{"formula": "Cs₂SrI₄", "sg": "C2/m, no. 12", "xc": "r2SCAN+rVV10", "distance between the nearest strontium and iodine atoms [angstrom]": 3.26, "distance between the nearest cesium and iodine atoms [angstrom]": 3.86}
{"formula": "RbSrOs2O8", "sg": "C2/m", "xc": "r²SCAN", "distance between the nearest osmium and oxygen atoms [angstrom]": 1.74, "distance between the nearest strontium and oxygen atoms [angstrom]": 2.50, "distance between the nearest rubidium and oxygen atoms [angstrom]": 2.89}
{"formula": "Ba₂Fe(HP₂O₇)(P₂O₇)", "sg": "P1, no. 1", "xc": "r2SCAN+U", "distance between the nearest hydrogen and oxygen atoms [angstrom]": 1.03, "distance between the nearest phosphorus and oxygen atoms [angstrom]": 1.50, "distance between the nearest iron and oxygen atoms [angstrom]": 1.99, "distance between the nearest barium and oxygen atoms [angstrom]": 2.68}
{"formula": "V₂FeGe", "sg": "Ama2, no. 40", "xc": "r²SCAN", "distance between the nearest vanadium and iron atoms [angstrom]": 2.30, "distance between nearest vanadium atoms [angstrom]": 2.32, "distance between the nearest iron and germanium atoms [angstrom]": 2.59}
{"formula": "Sc₃TiSb₄", "sg": "Cmmm, no. 65", "xc": "r²SCAN", "distance between the nearest titanium and antimony atoms [angstrom]": 2.86, "distance between the nearest scandium and antimony atoms [angstrom]": 2.91}
{"formula": "CdNiSnO₄", "sg": "Imma, no. 74", "xc": "r2SCAN+U", "distance between the nearest tin and oxygen atoms [angstrom]": 2.04, "distance between the nearest nickel and oxygen atoms [angstrom]": 2.09, "distance between the nearest cadmium and oxygen atoms [angstrom]": 2.16}
{"formula": "Sr₃Au₂In₇", "sg": "R3̄m, no. 166", "xc": "r²SCAN", "distance between the nearest gold and indium atoms [angstrom]": 2.83, "distance between nearest indium atoms [angstrom]": 3.03, "distance between the nearest strontium and gold atoms [angstrom]": 3.59, "distance between the nearest strontium and indium atoms [angstrom]": 3.62}
{"formula": "PrZn₅", "sg": "P6/mmm, no. 191", "xc": "r²SCAN", "distance between nearest zinc atoms [angstrom]": 2.60, "distance between the nearest praseodymium and zinc atoms [angstrom]": 3.10}
{"formula": "CsCl-type ScMg", "xc": "r²SCAN", "distance between the nearest scandium and magnesium atoms [angstrom]": 3.12}
{"formula": "MnPSe₄", "sg": "C2/m, no. 12", "xc": "r2SCAN+rVV10", "distance between the nearest manganese and selenium atoms [angstrom]": 2.44, "distance between the nearest phosphorus and selenium atoms [angstrom]": 2.46}
{"formula": "Rh₄Ga₂₁", "sg": "Cmce, no. 64", "xc": "r²SCAN", "distance between the nearest rhodium and gallium atoms [angstrom]": 2.40, "distance between nearest gallium atoms [angstrom]": 2.58}
{"formula": "C₈H₁₀Br₂", "sg": "C2/c, no. 15", "xc": "r2SCAN+rVV10", "distance between the nearest carbon and hydrogen atoms [angstrom]": 1.08, "distance between nearest carbon atoms [angstrom]": 1.33, "distance between the nearest carbon and bromine atoms [angstrom]": 1.94}
{"formula": "YAu₄In", "sg": "Cmmm, no. 65", "xc": "r²SCAN", "distance between nearest gold atoms [angstrom]": 2.93, "distance between the nearest gold and indium atoms [angstrom]": 2.97, "distance between the nearest yttrium and gold atoms [angstrom]": 2.97}
{"formula": "Rb₂NaAlH₆", "sg": "Fm3̄m, no. 225", "xc": "r²SCAN", "distance between the nearest aluminum and hydrogen atoms [angstrom]": 1.78, "distance between the nearest sodium and hydrogen atoms [angstrom]": 2.36, "distance between the nearest rubidium and hydrogen atoms [angstrom]": 2.94}
{"formula": "CdFeNpO6", "sg": "P42nm", "xc": "r2SCAN+U", "distance between the nearest iron and oxygen atoms [angstrom]": 2.02, "distance between the nearest neptunium and oxygen atoms [angstrom]": 2.02, "distance between the nearest cadmium and oxygen atoms [angstrom]": 2.21}
{"formula": "ZrZnPN", "sg": "R3̄m, no. 166", "xc": "r²SCAN", "distance between the nearest zirconium and nitrogen atoms [angstrom]": 2.12, "distance between the nearest zinc and phosphorus atoms [angstrom]": 2.32}